Calculated properties

| compound | space group | case | method | remark | result |
|---|---|---|---|---|---|
| ScAl | Pm-3m | H migration by the interstitial mechanism, at the highest saddle for diffusion in three dimensions, H next to 2 Sc and 1 Al | DFT-r2SCAN | - | shortest H-Sc distance 1.81 Å; shortest H-Al distance 1.86 Å; distance of H from the nearest ideal Sc site 1.74 Å; length of H's hop 2.38 Å |
| reaction Ru(Me-amd)2(CO)2* + H* → Ru(Me-amd)(CO)2* + HMe-amd* on Ru/Si-terminated CsCl-type RuSi(110) | - | HMe-amd: N,N'-dimethylacetamidine, Me-amd: N,N'-dimethylacetamidinate | optB88-vdW//rev-vdW-DF2 | the same calculation in rev-vdW-DF2 missed its lab check; the saddle is only one stage's, and another may be higher; DFT didn't follow the whole path | activation barrier from the separately adsorbed reactants 0.38 eV |
| freestanding (01-12)-oriented α-Al2O3 (corundum structure, R-3c) film 8 cation layers thick | - | indexed on a 4.8 × 4.8 × 13.0 Å cell, with 1 H2O taken up on each face per 24 Å² cell | r2SCAN+rVV10 | not checked against measurements | energy relative to the bulk α (corundum, R-3c) phase and free H2O at 0 K 191.6 meV per cation |
| polar orthorhombic (Pca21) Hf0.5Zr0.5O2 with Ce on 6.25% of the cation sites | - | (001) film at 0% biaxial strain, one quasi-random Hf15Zr15Ce2O64 cell, lowest unconstrained path found for polarization reversal in 32 formula units | r2SCAN+rVV10 | - | volume per cation site (at the transition state) 33.99 Å³; calculated band gap (at the transition state) 2.45 eV |
| gaseous GaH3(PH3) | - | - | PBE0-D3(BJ) | - | dipole moment 3.78 D; HOMO energy -7.89 eV; calculated HOMO-LUMO gap 7.23 eV; zero-point energy 122.4 kJ/mol; standard entropy at 298 K 307 J/(mol K); harmonic wavenumber of the strongest infrared band 1941 cm-1 |
| aqueous conversion of [In(C4H13N3)(H2O)3]³⁺ (distorted octahedral, singlet, ligand bound by 3 amine N) to [In(C4H13N3)(H2O)4]³⁺ (capped trigonal prismatic, singlet, ligand bound by 3 amine N) | - | balanced by liquid water; ligand, in any protonation state: diethylenetriamine | r2SCAN-D4/SMD//B3LYP-D4 with no outer waters | not checked against measurements | standard Gibbs energy change at 25 °C 12.0 kJ/mol |
| amorphous SiO2 with 4.1 OH per nm² | - | tetrakis(ethylmethylamido)hafnium adsorbed on a full inhibitor layer of trimethoxy(propyl)silane (bound by Si(nPr)(OMe)3 + H* → SiC5H13O2* + CH4O; 2.8 per nm²), less one molecule per cell,, 1.45 nm² cell, gas at 10 Pa | transition-state theory on HSE06-D3(BJ)//r2SCAN+rVV10 | not checked against measurements; crowded by its periodic images; one patch of a glass that a learned potential made; the slab has a lower form; with estimated vibrations | log10 of the equilibrium fractional coverage by the intact molecule, ignoring reactions (250 °C) -6.3 |
| Mo_2 on single-layer WS2 | - | unreacted with the surface | r2SCAN+rVV10 | this method missed its lab check | energy of the heaped or upright form less the flat-lying form 0.17 eV |
| one O atom filling a monovacancy 2.2 Å beneath the Ir(111) surface | - | O relaxes off the site | RPBE on rescaled rev-vdW-DF2 geometries | the same calculation in rev-vdW-DF2 missed its lab check on pure metals | substitution energy (O taken from gaseous H2O minus H2, Ir returned to solid Ir) 3.94 eV; segregation energy (from the like site 4.4 Å deep, negative if this site is favored) -0.49 eV |
| the reaction H2* → 2 H* on Si-terminated IrSi(011) (axes b < a < c) | - | - | rev-vdW-DF2 | this method missed its lab check; the saddle is mainly another motion than the bond's breaking | activation barrier from the adsorbed reactant 0.42 eV; energy of the transition state relative to the gas-phase reactant 0.36 eV |
| gas-phase dissociative ionization e⁻ + Ta(NtBu)Br2 → TaBr2⁺ + NtBu + 2 e⁻ | - | - | PBE0-D3(BJ)//ωB97X-D3(BJ) | not checked against measurements | thermochemical threshold energy at 0 K 13.65 eV |
| gaseous Al(tBu)Cl2 | - | name: (tert-butyl)dichloroaluminium | binary-encounter-Bethe (BEB) theory on Hartree-Fock orbitals with an ωB97M-V threshold | not checked against measurements | total electron-impact ionization cross section at 10 eV 0.0565 Å²; total electron-impact ionization cross section at 12 eV 0.370 Å²; total electron-impact ionization cross section at 15 eV 1.95 Å²; total electron-impact ionization cross section at 20 eV 6.48 Å²; total electron-impact ionization cross section at 30 eV 12.9 Å²; total electron-impact ionization cross section at 50 eV 18.1 Å² |
| clean (100)-oriented MgO surface | - | adsorbed product of the step SiMe3(NMe2) → SiMe3* + NMe2*, coverage 0.71 per nm² | r2SCAN on r2SCAN+rVV10 geometries | the product may have lower forms | shift of the vacuum level by the adsorbate (relative to the adsorbate-free surface) 0.41 eV |
| 4H-SiC | P6_3mc, #186 | germanium at the silicon position neighboring the carbon vacancy, 4H polytype, charge -1, spin 1/2, on the hexagonal site of C and the hexagonal site of Si, about C1 symmetry, nucleus: C with 4 Si at 1.87 to 1.89 Å, 4.81 Å from the atom with the most spin | r2SCAN on HSE06 geometries | - | net spin on the atom (in its Voronoi cell) 0.034 electrons |
| zinc-blende InP | F-43m | interstitial K, with the pure elements as reservoirs | DFT-HSE06 | a lower state may be missing; not checked against measurements | formation energy with Fermi level in mid gap 1.79 eV; most stable charge with Fermi level in mid gap 1 e; formation energy with Fermi level at valence band top (charge +1) 1.08 eV |
| gaseous MoCp2Br⁺ | - | singlet, cation of: bromobis(cyclopentadienyl)molybdenum | ωB97X-D3(BJ) | a ground state's spin is unsure | Hirshfeld charge on the Mo atom 0.53 e; Hirshfeld charge on each cyclopentadienyl ligand 0.29 e; Hirshfeld charge on the Br atom -0.10 e |
| the product complex of the gas-phase silylation Ru(EtCp)(dmpd) + SiH4 → Ru(EtCp)(SiH3) + Hdmpd | - | singlet; Hdmpd: 2,4-dimethyl-1,3-pentadiene, dmpd: 2,4-dimethylpentadienyl | ωB97M-V//ωB97X-D3(BJ) | not checked against measurements | enthalpy at 298 K relative to the separated reactants -69.9 kJ/mol |
| I atom loss from gaseous SiCl2BrI to form SiCl2Br | - | - | r2SCAN-D4//ωB97X-D3(BJ) | not checked against measurements | bond dissociation energy at 0 K 2.91 eV |
| the aqueous equilibrium [Si(C6H5O2)(OH)3] + C6H6O2 ⇌ [Si(C6H5O2)2(OH)2] + H2O | - | ligand, in any protonation state: catecholate | LC-ωPBE-D3(BJ)/SMD//B3LYP-D4 with no outer waters | not checked against measurements, and ωB97M-V/SMD's mean absolute error on binding constants is 8.1 log units | log10 of the equilibrium constant at 25 °C -1.6 |
| Σ43 (556)[1-10] symmetric tilt grain boundary in bcc W | - | - | DFT-r2SCAN | this method missed its lab check | grain boundary energy 2.675 J/m²; excess volume per area 0.30 Å |
| zinc-blende GaAs | F-43m, #216 | boron at the gallium position, charge 0, Td symmetry, local vibrational mode: the only one, 3-fold degenerate | DFT-r2SCAN | - | harmonic wavenumber 491 cm-1; harmonic wavenumber (64-site cell, one k-point) 501 cm-1; harmonic wavenumber (¹⁰B in place of ¹¹B at the defect's B) 513 cm-1 |
| (110) facet of MgF2 | - | ligand transfer F* + Hhfac → hfac* + HF, which hands hfac to a top Mg atom (originally bonded to 5 F), 1.58 nm² cell | RPBE//r2SCAN+rVV10 | not checked against measurements | adsorption energy before reaction (negative if bound) -0.02 eV; reaction energy (from the separated reactants to the separated products, in the surface's lowest form found) 0.62 eV |
| cubic In2O3 | - | vanadium at the indium position, on the In site with 6 O neighbours at a mean 2.19 Å, net spin 0 μB at charge +2 and 1 μB at charge +1 | DFT-r2SCAN | - | mass-weighted displacement ΔQ between the charge states (+2/+1) 2.04 amu^½ Å; largest displacement of an atom between the charge states (+2/+1) 0.11 Å |
| H in place of O at the 180° domain wall on (010) in polar orthorhombic (Pca21) Hf0.5Zr0.5O2 | - | with the tetragonal pattern reversed and the polar layers in register, which is locally Pbca, cations ordered in planes that alternate along c, charge +1, defect at (0.25, 0.25, 0.25) of the non-polar parent's cell, 4-fold O site, one defect per 53 Å² of wall, wall moving with oxygen crossing the cation plane | HSE06 on r2SCAN+rVV10 geometries | not checked against measurements | barrier for the same area of wall without the defect 0.849 eV |
| P21/c monoclinic phase of HfO2 with Si dopants on 3.12% of cation sites and Sn co-dopants on 3.12% | - | stress-free, one quasi-random Hf30SiSnO64 cell | DFT (LDA) | not checked against measurements | shortest edge of the pseudocubic cell 5.037 Å; middle edge of the pseudocubic cell 5.106 Å; longest edge of the pseudocubic cell 5.235 Å |
| Hf(NMe2)4 adsorbed on bare rutile TiO2(110) | - | coverage 0.87 per nm², reacted: split into HfC6H18N3 (on O and Ti) and C2H6N (on Ti), 1 Hf-N bond opened | RPBE-D3//r2SCAN+rVV10 | not checked against measurements; depends on the slab's thickness; other products may be lower | reactive adsorption energy from the gas (negative if exothermic) -3.51 eV |
| bare Ru(0001) | - | reaction Ru(cymene)(chd) → Ru(cymene)* + chd* (Ru(cymene)(chd) = (1,3-cyclohexadiene)(p-cymene)ruthenium) at a full inhibitor layer of (dimethylamino)trimethylsilane (bound by SiMe3(NMe2) → SiC5H14N* + ½ H2; 1.9 per nm²), less one molecule per cell,, 1.57 nm² cell | r2SCAN+rVV10 | not checked against measurements; a spectator ligand has slipped on or left its metal; an unconfirmed saddle | transition-state energy (relative to the separated reactants) -0.53 eV; activation barrier (from the adsorbed state) 1.58 eV; shift of the transition-state energy by the inhibitor (inhibited less uninhibited surface, each at its best site) 2.28 eV |
| rutile TiO2 with 2 Al for Ti and 1 O vacancy in 8 formula units | - | lowest arrangement found, (101) film strained 50% of the way to the lattice of SnO2, space group P1, the ideal rutile cell's axes | r2SCAN+rVV10 | not checked against measurements; undoped rutile TiO2 comes out much too soft; includes local shifts around the defects | mean polar displacement of Ti along a 0.059 Å; mean polar displacement of Ti along b 0.055 Å; mean polar displacement of Ti along c 0.045 Å |
| Ga–O bond cleavage in Ga(OH)2(H2O)-OGa(OH)2(H2O) (a cluster model of Ga2O3) by H2O2 in aqueous solution with the reagent's O–O bond left intact | - | 3 further explicit waters, etchant at 1 mol/L, a path on which the metal first binds the new group | ωB97M-V/C-PCM//B3LYP-D4 | this method missed its lab check; includes the metal's uptake of water; the metal may hold too few waters; forms with a further bridge, which can be much lower, were left out | Gibbs energy of the reactant complex relative to the separated reactants (25 °C) -9.4 kJ/mol; Gibbs energy of the first intermediate relative to the separated reactants (with the bond whole and a new group other than water on the metal, 25 °C) 15.3 kJ/mol; Gibbs energy of the second intermediate relative to the separated reactants (with the bond whole and a new group other than water on the metal, 25 °C) -9.4 kJ/mol; Gibbs energy of the third transition state relative to the separated reactants (Ga-O breaks, 25 °C) 22.3 kJ/mol; Gibbs energy of the product complex relative to the separated reactants (25 °C) 13.5 kJ/mol |
| monoclinic ZrO2(-111), hydroxylated (4.5 bridging OH per nm²) | - | reaction [C6H6N]* + Ru(tmm)(CO)3 → [C6H6N]Ru(tmm)(CO)2* + CO (Ru(tmm)(CO)3 = tricarbonyl(trimethylenemethane)ruthenium) at a full inhibitor layer of aniline (bound by aniline + OH* → C6H6N* + H2O; 2.3 per nm²), less one molecule per cell,, 1.33 nm² cell | ωB97M-V//r2SCAN+rVV10 | not checked against measurements; an unconfirmed saddle | transition-state energy (relative to the separated reactants) 0.94 eV; activation barrier (from the adsorbed state) 2.01 eV |
| the aqueous cleavage of the Si-Si bond of Si(OH)3-SiH3 (a cluster model of silicon) by HF2⁻ | - | 1 further explicit water, etchant at 1 mol/L, associative path | PBE0-D3(BJ)/SMD//B3LYP-D4 | this method missed its lab check; the change with temperature is unreliable; with so few waters the separated reactants lie too high, so the etchant seems too reactive | log10 of the Eyring rate per bond in s⁻¹ (80 °C, 1 mol/L of etchant) 3.4 |
| beta-Si3N4 | - | boron at the silicon position neighboring an interstitial hydrogen atom, net spin 1 μB at charge -1 and 0 μB at charge -2, in a metastable form at charge -1 | HISS | it has rearranged away from the named sites; one charge is never the lowest (negative U); the pair isn't bound at some charges; this method missed its lab check | transition level above valence band (-1/-2) 2.71 eV; transition level below conduction band (-1/-2) 3.92 eV |